Computed values

| Formula | Case | Functional | Remark | Binding energy per atom relative to isolated adatoms (positive = bound) [eV] | Energy to remove one atom from the cluster as an isolated adatom [eV] | Formation energy per atom relative to the bulk metal [eV] | Mean adsorption energy per atom relative to free atoms (positive = exothermic) [eV] |
|---|---|---|---|---|---|---|---|
| Au_3 cluster on uncovered β-Si3N4(0001) | most stable structure located, not reacted with the substrate | DFT-PBEsol | the same calculation in r2SCAN+rVV10 missed its lab check; the surface is metastable, as it has a lower form; the flat form isn't level | 0.67 | 0.83 | 0.38 | 3.35 |